DFT (PBE) run on B2 Co2 Cu2 Rh1 [No. 55] finished: formation energy = -0.08 eV/atom
DFT (PBE) run on zirconium(IV) carbide [No. 194], at a pressure of 10 GPa finished: computed band gap = 0.00 eV
AM05 run on ordered Na0.5Li0.5TaO3 [No. 146], -3% equibiaxial strain in (10-10), other strain components zero (remark: doubtful) finished: electron effective mass = 0.81 m_e
PBE+D3(BJ) run on Au9 In1 Sb1 Sn1 [No. 99] finished: computed band gap = 0.00 eV
SCAN run on ordered Hg0.5Zn0.5S [No. 8], +3% [010] uniaxial strain, lateral dimensions fixed finished: hole mass (harmonic mean over directions) = 0.309 m_e
DFT (PBE) run on iron platinum [No. 166], collinear AFM, moments changing sign from one (10-11) plane to the next finished: density of states within about 0.4 eV of the Fermi level = 1.084 states/eV per atom, largest spin moment on one atom = 2.955 μB [experiment: FePt (chemically ordered): ordered moment = 2.8 μB (for Fe, neutron diffraction)]
DFT (PBEsol) run on Sb3 Se2 [No. 113] finished: formation energy = 0.06 eV/atom
PW91 run on fluorite-type CoSi2 [Fm-3m] finished: formation energy = -0.40 eV/atom [experiment: formation enthalpy = -24.6 kcal/mol (298 K)]
r²SCAN+rVV10 run on As2 Cl2 Sc1 V1 [No. 6] finished: computed band gap = 0.50 eV
PET-OMAD-S (machine-learned potential) run on ordered MgGe0.5Si0.5N2 [No. 7], +3.6% [100] uniaxial strain, lateral dimensions fixed finished: energy relative to the unstrained cell = 12.77 meV/atom, uniaxial stress, positive in tension = 10.03 GPa
PBE+D3(BJ) run on vacancy-ordered double perovskite rubidium hexachlorostannate(IV) finished: electron effective mass = 0.50 m_e
PET-OMAD-S (machine-learned potential) run on C1 Hf1 Nb1 Si1 [No. 160] (remark: without LO-TO splitting) finished: highest zone-center phonon = 627 cm-1